Simulation summary

Within DFT (PBEsol), Ti<sub>2</sub>VMo<sub>9</sub> (Immm) is found to have a volume of 15.0 Å³ per atom.